Simulation summary

SbGaSO6 in P312; DFT-LDA; mean electronic relative permittivity 5.830; long-wavelength refractive index (mean over directions) 2.415